PBEsol+SOC run on Co2FeTa2V [C2/m] finished: D(E) averaged from about 0.2 eV below to about 0.2 eV above EF = 1.155 states/eV per atom